{"compound": "amorphous SiO2 with 4.1 OH per 100 Å² of surface", "system": "tricarbonyl(1,3-cyclohexadiene)ruthenium adsorbed on a full inhibitor layer of (dimethylamino)trimethylsilane (bound by SiMe3(NMe2) + H* → SiC3H9* + C2H7N; 2.8 per nm²), surface cell area 1.45 nm²", "method": "transition-state theory on HSE06-D3(BJ)//r2SCAN+rVV10", "remark": "not checked against measurements; one patch of a glass that a learned potential made; the slab has a lower form; with estimated vibrations", "log10 of the rate coefficient for molecular desorption in s⁻¹ at 150 °C": 12.6}